gas-phase ion-pair dissociation e⁻ + SF3Cl → SF2Cl⁺ + F⁻ + e⁻; ωB97M-V//ωB97X-D3(BJ) (remark: not checked against measurements); thermochemical threshold energy at 0 K: 8.51 eV
gas-phase dissociative ionization e⁻ + TiCl3(OtBu) → TiCl2(OtBu)⁺ + Cl + 2 e⁻; PBE0-D3(BJ)//ωB97X-D3(BJ) (remark: not checked against measurements); thermochemical threshold energy at 0 K: 11.85 eV
gas-phase ion-pair formation e⁻ + AlH2(NHtBu) → AlH(NHtBu)⁺ + H⁻ + e⁻; B2GP-PLYP-D3(BJ)//ωB97X-D3(BJ) (remark: not checked against measurements); thermochemical threshold energy at 0 K: 9.24 eV
gas-phase dissociative electron attachment e⁻ + TeH(vinyl) → Te(vinyl) + H⁻; ωB97M-V//ωB97X-D3(BJ) (remark: not checked against measurements); thermochemical threshold energy at 0 K: 1.86 eV
gas-phase dissociative electron attachment e⁻ + tBuSH → CH3C(CH2)(CH3)SH⁻ (as loosely held pieces) + H, parent molecule: tert-butanethiol; r²SCAN-D4//ωB97X-D3(BJ) (remark: not checked against measurements); thermochemical threshold energy at 0 K: 1.96 eV
gas-phase dissociative ionization e⁻ + BHMeCl → BMeCl + H⁺ + 2 e⁻; CCSD(T)//ωB97X-D3(BJ) (remark: not checked against measurements); thermochemical threshold energy at 0 K: 18.04 eV
gas-phase dissociative electron attachment e⁻ + TiCpMe2 → TiCpMe⁻ + CH3; r²SCAN-D4//ωB97X-D3(BJ) (remark: not checked against measurements; a ground state's spin is unsure); thermochemical threshold energy at 0 K: 1.97 eV
the gas-phase ion-pair formation e⁻ + Sn(SMe)4 → Sn(SMe)3⁺ + SMe⁻ + e⁻; PBE0-D3(BJ)//ωB97X-D3(BJ) (remark: not checked against measurements); thermochemical threshold energy at 0 K: 7.57 eV
gas-phase ion-pair formation e⁻ + Htriaz → triaz⁺ + H⁻ + e⁻, parent molecule: 1,3-diisopropyltriazene, triaz: the neutral radical of the 1,3-diisopropyltriazenido ligand; B2GP-PLYP-D3(BJ)//ωB97X-D3(BJ) (remark: not checked against measurements); thermochemical threshold energy at 0 K: 9.64 eV
gas-phase ion-pair dissociation e⁻ + WCl2Br3 → WCl2Br2⁺ + Br⁻ + e⁻; B2GP-PLYP-D3(BJ)//ωB97X-D3(BJ) (remark: not checked against measurements); thermochemical threshold energy at 0 K: 6.82 eV
gas-phase ion-pair dissociation e⁻ + RhH(PF3) → Rh(PF3)⁺ + H⁻ + e⁻; r²SCAN-D4//ωB97X-D3(BJ) (remark: not checked against measurements); thermochemical threshold energy at 0 K: 9.97 eV
gas-phase ion-pair formation e⁻ + GaCpMe2 → GaMe2⁺ + Cp⁻ + e⁻; B2GP-PLYP-D3(BJ)//ωB97X-D3(BJ) (remark: not checked against measurements); thermochemical threshold energy at 0 K: 7.09 eV